Simulation summary

A C atom (bonded to 2 H and 2 C; one of 2 alike) of intact adsorbed BuSH on fluorinated m-HfO2(-111) at a coverage of 18.3 F atoms nm⁻² (0.76 nm⁻² coverage) was studied in HSE06 ΔSCF on r2SCAN+rVV10 geometries (remark: not checked against measurements; the surface is metastable, as it has a lower form; a bond of the surface opens), where its core-level C 1s binding-energy shift (relative to C bonded to 2 H and 2 C in gaseous BuSH, the lower in binding energy of 2 such) equals -0.01 eV. A C atom (bonded to 3 H and C; one of 3 alike) of intact adsorbed NEt3 on hydroxylated m-ZrO2(-111) at a bridging OH coverage of 4.5 nm⁻² (0.75 nm⁻² coverage) was studied in HSE06 ΔSCF on r2SCAN+rVV10 geometries (remark: not checked against measurements), where its core-level C 1s binding-energy shift (relative to C bonded to 3 H and C in gaseous NEt3) equals -0.34 eV. Within r2SCAN ΔSCF, the (C_O–Li_i) defect complex in monoclinic gallium(III) oxide (charge -1, on the O site with 4 Ga at 1.87 to 2.07 Å, atom: C with 4 Ga at 1.89 to 1.98 Å and 1 Li at 2.21 Å, part of the defect) (remark: such values missed their lab check; less sure, as charge may have moved towards the hole) is found to have a core-level C 1s binding-energy shift (relative to interstitial C at charge +4) of -11.37 eV and a final-state (screening) part of the C 1s shift (relative to interstitial C at charge +4) of -1.26 eV. Within PBEsol ΔSCF on r2SCAN+rVV10 geometries, a C atom (in C10H9Ni; bonded to H and 2 C, and to 3 Mo of the surface) of reacted NiCp2 (split into C10H9Ni (on Mo) and H (on Mo)) on bare Mo(110) (coverage 0.89 per nm²) (remark: not checked against measurements; other products may be lower) is found to have a core-level C 1s binding-energy shift (relative to C bonded to 4 H in gaseous CH4, after adding the adsorbate-free surface's work function) of -1.46 eV. Within HSE06 ΔSCF on r2SCAN+rVV10 geometries, a C atom (in C5H7O2; bonded to 3 H and C; one of 2 alike) of reacted acetylacetone (enol) (split into C5H7O2 (on Al) and H (on O)) on clean α-Al2O3(1-102) surface (0.82 nm⁻² coverage) (remark: not checked against measurements; other products may be lower) is found to have a core-level C 1s binding-energy shift (relative to C bonded to 3 H and C in gaseous Hacac, a mean over 2 such atoms) of -0.64 eV. Within HSE06 ΔSCF on r2SCAN+rVV10 geometries, a C atom (bonded to 2 H, O and C; C-O 1.41 Å, C-C 1.51 Å; one of 2 alike) of intact adsorbed Si(OEt)4 on pristine β-Si3N4(0001) (0.67 nm⁻² coverage) (remark: not checked against measurements; the surface is metastable, as it has a lower form; partly dissociated, with a bond stretched by over 18%) is found to have a core-level C 1s binding-energy shift (relative to C bonded to 2 H, O and C in gaseous Si(OEt)4) of 0.46 eV. A C atom (bonded to 3 H and C; one of 8 alike) of intact adsorbed Hf(OiPr)4 on bare Ru(0001) surface (0.63 nm⁻² coverage) was studied in PBEsol ΔSCF on r2SCAN+rVV10 geometries (remark: not checked against measurements), where its core-level C 1s binding-energy shift (relative to C bonded to 3 H and C in gaseous Hf(OiPr)4, after adding the adsorbate-free surface's work function) equals -0.63 eV. A C atom (bonded to 3 H and In; one of 3 alike) of intact adsorbed InMe3 on adsorbate-free (111) surface of CoSi2 with Si/Co/Si as its top three atomic layers (0.91 nm⁻² coverage) was studied in RPBE ΔSCF on r2SCAN+rVV10 geometries (remark: not checked against measurements; at best metastable, as a reacted form is lower), where its core-level C 1s binding-energy shift (relative to C bonded to 3 H and In in gaseous InMe3, after adding the adsorbate-free surface's work function) equals -2.27 eV. A C atom (bonded to 3 H and N; C-N 1.45 Å; one of 6 alike) of intact adsorbed Sn(NMe2)4 on bare GaAs(110) (coverage 0.74 per nm²) was studied in HSE06 ΔSCF on r2SCAN+rVV10 geometries (remark: not checked against measurements; partly dissociated, with a bond stretched by over 18%), where its core-level C 1s binding-energy shift (relative to C bonded to 3 H and N in gaseous Sn(NMe2)4) equals -0.17 eV. A C atom (in C11H24HfN3; bonded to H, 2 C and Hf; one of 5 alike) of reacted HfCp(NMe2)3 (turned into C11H24HfN3 (with H from the slab, on O)) on (OH + H)/Ge(100)-(2×1) (one pair per dimer, all OH on one side of the row) (0.78 nm⁻² coverage) was studied in HSE06 ΔSCF on r2SCAN+rVV10 geometries (remark: not checked against measurements; other products may be lower), where its core-level C 1s binding-energy shift (relative to C bonded to H, 2 C and Hf in gaseous HfCp(NMe2)3) equals -0.73 eV. Within r2SCAN ΔSCF on r2SCAN+rVV10 geometries, a C atom (in C7H17HfN2O2; bonded to 3 H and N; one of 2 alike) of the adsorbed product of the step O-Hf(NEtMe)3* + HCOOH → O-Hf(NEtMe)2(O2CH)* + HNEtMe (earlier: Hf(NEtMe)4 binds at O-H and loses NEtMe as HNEtMe) on low-cristobalite SiO2 (101) facet terminated by single silanols at 4.9/nm² (0.61 nm⁻² coverage) (remark: not checked against measurements; the product may have lower forms) is found to have a core-level C 1s binding-energy shift (relative to C bonded to 3 H and N in gaseous Hf(NEtMe)4, a mean over 4 such atoms) of 0.01 eV, an initial-state part of the C 1s shift (relative to C bonded to 3 H and N in gaseous Hf(NEtMe)4, a mean over 4 such atoms) of 0.55 eV and a final-state (screening) part of the C 1s shift (relative to C bonded to 3 H and N in gaseous Hf(NEtMe)4, a mean over 4 such atoms) of -0.54 eV. Within r2SCAN ΔSCF on r2SCAN+rVV10 geometries, a C atom (bonded to 3 H and C; one of 2 alike) of intact adsorbed acetone on clean c-TaN(100) with a distorted structure (0.65 nm⁻² coverage) (remark: not checked against measurements; the thin slab distorts; the surface is metastable, as it has a lower form; the slab is probably too thin, so it may be 0.4 eV off) is found to have a core-level C 1s binding-energy shift (relative to C bonded to 3 H and C in gaseous acetone, after adding the adsorbate-free surface's work function) of -3.08 eV, an initial-state part of the C 1s shift (relative to C bonded to 3 H and C in gaseous acetone, after adding the adsorbate-free surface's work function) of -0.77 eV and a final-state (screening) part of the C 1s shift (relative to C bonded to 3 H and C in gaseous acetone, after adding the adsorbate-free surface's work function) of -2.31 eV. A C atom (in C3H7AlO; bonded to H, O and 2 C) of the adsorbed product of the step O-H* + O-AlMe(OiPr)* → (O)2Al(OiPr)* + CH4 (earlier: AlMe2(OiPr) monomer binds at O-H and loses Me as CH4) on a-Ta2O5 functionalized with OH at 4.7 groups/nm² (0.79 nm⁻² coverage) was studied in HSE06 ΔSCF on r2SCAN+rVV10 geometries (remark: not checked against measurements; one small patch, and a learned potential made the glass; the surface is metastable, as it has a lower form; the product may have lower forms), where its core-level C 1s binding-energy shift (relative to C bonded to H, O and 2 C in gaseous AlMe2(OiPr)) equals -0.71 eV.